Computed values

harmonic transition-state theory on RPBE//rev-vdW-DF2 predicts that the reaction CH3OH* → CH3* + OH* on Mo(321) precovered with 1.2 PhEt per nm² (1.67 nm² cell, PhEt: ethylbenzene) (remark: any barrier to entering the layer is left out) has a log10(reaction probability per collision from the gas) at 300 °C, site blocking by the layer ignored of -9.1.

harmonic transition-state theory on RPBE//rev-vdW-DF2 predicts that the reaction Ru(C6H6)(chd)* → Ru(C6H6)* + chd* on Ru(10-15) precovered with 1.2 chd per nm² (1.69 nm² cell, chd: 1,3-cyclohexadiene) (remark: DFT didn't follow the whole path; may be too fast, as any rise to the separated fragments isn't counted) has a log10(reaction probability per collision from the gas) at 300 °C, site blocking by the layer ignored of -5.9.